compound  system  functional  remark  result
am-SiO2 with 4.1 F per nm² of surface  ligand transfer F* + AlCl(CH3)2 → CH3* + AlFCl(CH3), which hands CH3 to a top Si atom (originally bonded to 3 O and 1 F), A = 1.45 nm² per surface cell  r2SCAN+rVV10  one patch of a glass that a learned potential made  C-Si distance at the transition state (a bond that the reaction forms) 2.10 Å; Al-F distance at the transition state (a bond that the reaction forms) 1.80 Å; Al-C distance at the transition state (a bond that the reaction breaks) 2.12 Å; F-Si distance at the transition state (a bond that the reaction breaks) 1.80 Å; lower bound on the transition state's imaginary frequency 37 cm-1
(0001) face of beta-Si3N4 bearing 6.0 fluorine atoms and 6.0 NH per square nanometer  ligand transfer F* + Al(CH3)3 → CH3* + AlF(CH3)2, which hands CH3 to a top Si atom (originally bonded to 3 N and 1 F), A = 1.50 nm² per surface cell  r2SCAN+rVV10  -  C-Si distance at the transition state (a bond that the reaction forms) 2.07 Å; Al-F distance at the transition state (a bond that the reaction forms) 1.76 Å; Al-C distance at the transition state (a bond that the reaction breaks) 2.22 Å; F-Si distance at the transition state (a bond that the reaction breaks) 1.95 Å; lower bound on the transition state's imaginary frequency 118 cm-1
H-terminated Si(100)-(2×1), one H per surface dimer atom  reaction pyridine → C5H5N* (in which the surface's Si-Si bond parts), slab cell with a surface area of 1.18 nm²  r2SCAN+rVV10  -  C-Si distance at the transition state (a bond that the reaction forms) 3.11 Å; N-Si distance at the transition state (a bond that the reaction forms) 1.87 Å; Si-Si distance at the transition state (a bond that the reaction breaks) 3.46 Å; lower bound on the transition state's imaginary frequency 79 cm-1; zero-point correction to the transition-state energy (relative to the separated reactants) 0.03 eV